Computed values

Within rev-vdW-DF2, *CHOH → *HCO + *H on NiAl(100) (Al-terminated) is found to have a d(O–H) at the transition state for the bond being cleaved of 1.31 Å, a TS imaginary mode frequency with a frozen slab (absolute value) of 1360 cm-1, a net QTAIM charge on the adsorbate in the transition state of -2.10 e and a zero-point energy correction to the forward activation energy of -0.17 eV.
Within rev-vdW-DF2, the bond-breaking step CH3OH* → CH3O* + hydrogen adatom on ruthenium (0001) with a preadsorbed CH3 density of 5.9 nm⁻² (lateral cell area: 1.02 nm²) is found to have a d(O–H) at the transition state for the bond being cleaved of 1.41 Å, a TS imaginary mode frequency with a frozen slab (absolute value) of 972 cm-1, a net QTAIM charge on the adsorbate in the transition state of -0.38 e and a zero-point energy correction to the forward activation energy of -0.23 eV.
Within rev-vdW-DF2, the reaction HCOOH* → HCOO* + H* on Rh(111) precovered with 1.9 acac per nm² (1.57 nm² cell, acac: acetylacetonate) is found to have a d(O–H) at the transition state for the bond being cleaved of 1.47 Å, a TS imaginary mode frequency with a frozen slab (absolute value) of 686 cm-1, a net QTAIM charge on the adsorbate in the transition state of -0.37 e and a zero-point energy correction to the forward activation energy of -0.20 eV.
the decomposition of H2O* to OH* + H* over Ir(111) in the presence of coadsorbed cyclopentadienyl (Cp) at 1.9 nm⁻² (lateral cell area: 1.61 nm²) was studied in rev-vdW-DF2 (remark: the layer has a lower arrangement that the search missed; counts from the reactant's rearranged layer; the top may be too high, as its layer is in a higher form than the reactant's), where its d(O–H) at the transition state for the bond being cleaved equals 1.43 Å, its TS imaginary mode frequency with a frozen slab (absolute value) equals 1041 cm-1, its net QTAIM charge on the adsorbate in the transition state equals -0.24 e and its zero-point energy correction to the forward activation energy equals -0.16 eV.
Within rev-vdW-DF2, the reaction CH3C(CH)OH* → CH3C(CH)O* + H* on Al/Cu-terminated η2-CuAl(001) (axes b < c < a) is found to have a d(O–H) at the transition state for the bond being cleaved of 1.31 Å, a TS imaginary mode frequency with a frozen slab (absolute value) of 1349 cm-1, a net QTAIM charge on the adsorbate in the transition state of -1.51 e and a zero-point energy correction to the forward activation energy of -0.18 eV.
Within rev-vdW-DF2, RuO3(OH)* → RuO4* + H* on Al/Ru-terminated RuAl(110) is found to have a d(O–H) at the transition state for the bond being cleaved of 1.32 Å, a TS imaginary mode frequency with a frozen slab (absolute value) of 1391 cm-1, a net QTAIM charge on the adsorbate in the transition state of -4.54 e and a zero-point energy correction to the forward activation energy of -0.20 eV.